r²SCAN run on BaSrZrO4 (space group C2/m) finished: V/N = 16.2 Å³/atom
r²SCAN+rVV10 run on HfCaN₂ (space group R3̄m) finished: V/N = 12.9 Å³/atom
r²SCAN run on MnYB₄ (space group Cmmm) finished: V/N = 9.8 Å³/atom
HSE06 run on W₂LuRbO₈ (space group P3̄m1) finished: V/N = 20.2 Å³/atom